1. Sr6In2O (#225), uniaxial strain ε = -1% along [111]: HSE12s volume 34.0 Å3/atom
2. C14H4S12 (P-1), -3% biaxial strain in the (001) plane, other dimensions held: r2SCAN+D3(BJ) strain energy per atom 2.805 meV/atom, average of the two in-plane principal stresses (tension taken as positive) -1.256 GPa
3. ordered Ga0.2Al0.8P0.2As0.8 (#44): HSE06 theoretical smallest direct gap 2.122 eV
4. C18H10I2N2 (#14): rVV10 K0 15 GPa
5. BaCaRuInO6 (#216): PBEsol (remark: not the ground state) volume 13.2 Å3/atom
6. ZrFeCo (#74): GAM (remark: doubtful: it includes the strain energy of another functional's geometry) heat of formation -0.14 eV per atom
7. ZrV2C2 (#166): BEEF-vdW heat of formation -0.54 eV per atom
8. CaPtAl2 (#63): PBEsol volume 19.4 Å3/atom